In2Si2O7 [C2/m], (20-1) surface; r2SCAN meta-GGA; E_surf 1.25 J/m²
monoclinic BaSb2Te4 [P2_1/c], (110) slab; r2SCAN meta-GGA; E_surf 0.28 J/m²
trigonal Cs3Eu2Cl9 [P-3m1], (10-10) slab; r2SCAN+rVV10; E_surf 0.22 J/m²
hexagonal LiZnP [P6_3/mmc], (10-12) slab; r2SCAN meta-GGA (remark: perhaps lowered by a distortion); E_surf 0.50 J/m²
tetragonal MnRhIr [P4/mmm], (111) slab; r2SCAN meta-GGA; E_surf 2.47 J/m²
CoPd3S [R-3c], (10-11) surface; r2SCAN meta-GGA; E_surf 1.09 J/m²
BeMoO4 [I-4], (100) surface; r2SCAN meta-GGA; E_surf 0.34 J/m²
tetragonal Cs2PbZnO4 [I-4], (100) slab; r2SCAN meta-GGA (remark: may be polar); E_surf 0.83 J/m²
orthorhombic Zr3Ta2Ga2Si [Cmcm], (100) slab; r2SCAN meta-GGA; E_surf 2.29 J/m²
orthorhombic Ti3BO [Pnma], (301) slab; r2SCAN meta-GGA; E_surf 2.50 J/m²
trigonal Ca2SiO4 [P-3m1], (10-10) slab; r2SCAN meta-GGA (remark: perhaps lowered by a distortion); E_surf 1.16 J/m²
tetragonal HgSe [P4_2/mnm], (110) slab; r2SCAN+rVV10 (remark: perhaps lowered by a distortion); E_surf 0.17 J/m²